Simulation summary

LAK on r2SCAN geometries gives an In atom (bonded to 5 O and 1 H; to 5 O without the defect; 2.24 Å from the defect) at interstitial H (charge -1; as H on metal; nearest metals Ga at 1.6 Å, Ga at 2.2 Å, In at 2.2 Å, Ga at 2.8 Å and Zn at 3.0 Å) in a-InGaZnO4 (cooling rate 270 K/ps) (remark: such values missed their lab check, which had only other elements; a learned potential made the glass; usually not the lowest form at this charge) a quadrupole coupling C_Q of ¹¹⁵In of -233 MHz.
r2SCAN meta-GGA predicts that an In atom (bonded to 5 O at 2.07 to 2.22 Å) (the lower in coupling of 2 such) in amorphous multicomponent oxide with In, Ga and Zn cations in a mole ratio of 3:1:1 (defect-free, melt-quenched sample 2) (remark: such values missed their lab check, which had only other elements; a learned potential made the glass) has a quadrupole coupling C_Q of ¹¹⁵In of 157 MHz and a field-gradient asymmetry η of 0.44.
LAK on r2SCAN geometries predicts that an In atom (bonded to 6 O; 3.83 Å from the defect) at an O vacancy (charge 0; the missing O was bonded to 2 In, 1 Ga and 1 Zn; nearest metals In at 1.6 Å, In at 2.0 Å, Zn at 2.5 Å, Ga at 2.8 Å and Zn at 3.6 Å) in amorphous multicomponent oxide with In, Ga and Zn cations in a mole ratio of 5:1:3 (remark: such values missed their lab check, which had only other elements; a learned potential made the glass; the sign means little, as η is near 1) has a quadrupole coupling C_Q of ¹¹⁵In of 130 MHz.
r2SCAN meta-GGA gives an In atom (bonded to 5 O; 3.18 Å from the defect) at an O vacancy (charge 0; the missing O was bonded to 3 In; nearest metals In at 1.8 Å, In at 1.8 Å, In at 3.0 Å, In at 3.2 Å and In at 3.5 Å) in amorphous multicomponent oxide with In, Ga and Zn cations in a mole ratio of 10:1:1 (remark: such values missed their lab check, which had only other elements; a learned potential made the glass) a quadrupole coupling C_Q of ¹¹⁵In of 173 MHz and a field-gradient asymmetry η of 0.67.
r2SCAN meta-GGA predicts that an In atom (bonded to 4 O at 1.98 to 2.12 Å) in amorphous multicomponent oxide with In, Ga and Zn cations in a mole ratio of 4:2:3 (defect-free, melt-quenched sample 2) (remark: such values missed their lab check, which had only other elements; a learned potential made the glass) has a quadrupole coupling C_Q of ¹¹⁵In of -356 MHz and a field-gradient asymmetry η of 0.42.
r2SCAN meta-GGA predicts that an In atom (bonded to 5 O; 3.20 Å from the defect) at interstitial H (charge -1; as a hydroxyl; nearest metals In at 2.9 Å, In at 2.9 Å, In at 2.9 Å, In at 3.0 Å and In at 3.0 Å) in non-crystalline In2O3 (remark: such values missed their lab check, which had only other elements; a learned potential made the glass; it may ionize in a larger cell; metals trap two of the electrons, and in HSE06 such forms are almost never as stable as charge +1; includes a lasting rearrangement of the glass) has a quadrupole coupling C_Q of ¹¹⁵In of -139 MHz and a field-gradient asymmetry η of 0.55.
LAK on r2SCAN geometries predicts that an In atom (bonded to 4 O and 1 H; to 6 O without the defect; 2.14 Å from the defect) at an O vacancy holding two H (charge 0; as two H on metals; the missing O was bonded to 4 In; nearest metals In at 2.1 Å, In at 2.2 Å, In at 2.6 Å, In at 2.6 Å and In at 3.5 Å) in amorphous indium-gallium oxide (2:1 In:Ga) (remark: such values missed their lab check, which had only other elements; a learned potential made the glass) has a quadrupole coupling C_Q of ¹¹⁵In of 202 MHz.
r2SCAN meta-GGA predicts that an In atom (bonded to 6 O; 3.39 Å from the defect) at an O vacancy (charge +2; the missing O was bonded to 1 In and 3 Zn; nearest metals Zn at 2.3 Å, Zn at 2.3 Å, Zn at 2.5 Å, In at 2.5 Å and Zn at 3.0 Å) in amorphous indium-zinc oxide (1:1 In:Zn) (remark: such values missed their lab check, which had only other elements; a learned potential made the glass) has a quadrupole coupling C_Q of ¹¹⁵In of 227 MHz and a field-gradient asymmetry η of 0.82.